DFT-PBEsol predicts that a NbVC$_{2}$(11$\bar{2}$0) slab (P$\bar{6}$m2) (7.6 Å thin film) has a surface energy of 3.25 J/m².

BLYP predicts that a NiRu(101) slab (P4/mmm) (10.6 Å thin film) (remark: doubtful: it includes the strain energy of another functional's geometry) has a surface energy of 1.57 J/m².

DFT (r2SCAN) predicts that a defect stannite Ga$_{2}$ZnS$_{4}$(101) slab (4.7 Å thin film) has a surface energy of 0.62 J/m².

DFT (r2SCAN) gives an ordered In$_{0.8}$Al$_{0.2}$As$_{0.4}$Sb$_{0.6}$(11$\bar{2}$0) slab (R3m) (4.5 Å thin film) a surface energy of 0.41 J/m².

DFT (LDA) gives an Ag$_{3}$O$_{4}$(010) slab (P2$_{1}$/c) (9.2 Å thin film) (remark: doubtful: it includes the strain energy of another functional's geometry) a surface energy of 1.31 J/m².

DFT-PBEsol gives the (10-10) surface of Ti2CN (R-3m) (4.3 Å film) a surface energy of 3.63 J/m².

DFT-PBE predicts that a CaPbO$_{2}$(100) slab (Pmma) (4.9 Å thin film) has a surface energy of 0.26 J/m².

MACE-MPA-0 (machine-learned potential) predicts that an ordered Hf$_{0.5}$Ti$_{0.5}$GeSi(100) slab (C2) (4.3 Å thin film) has a surface energy of 1.21 J/m².

DFT-PBEsol predicts that the (010) surface of Sr2ZnWO6 (P21/c) (8.5 Å film) (remark: doubtful: it includes the strain energy of another functional's geometry) has a surface energy of 1.36 J/m².

PET-OMat-S (machine-learned potential) gives a NiAs-type AlAs(11$\bar{2}$0) slab (P6$_{3}$/mmc) (7.5 Å thin film) a surface energy of 0.20 J/m².

rVV10 predicts that the (110) surface of TiMoSi4 (F222) (8.2 Å film) (remark: doubtful: it includes the strain energy of another functional's geometry) has a surface energy of 2.39 J/m².

DFT-PBEsol gives the (11-20) surface of Ti3NbAl2C2 (P3m1) (7.7 Å film) (remark: doubtful: it includes the strain energy of another functional's geometry) a surface energy of 2.83 J/m².

WC predicts that the (100) surface of ZrTa2 (I4/mmm) (6.7 Å film) (remark: doubtful: it includes the strain energy of another functional's geometry) has a surface energy of 2.46 J/m².

DFT-PBE predicts that a B33 NiZr(110) slab (Cmcm) (9.4 Å thin film) has a surface energy of 1.91 J/m².

DFT-PBE predicts that a CuAs$_{2}$(100) slab (Pnnm) (4.7 Å thin film) has a surface energy of 0.76 J/m².

DFT-PBEsol gives the (100) surface of ZrOSe (P4/nmm) (7.3 Å film) a surface energy of 1.08 J/m².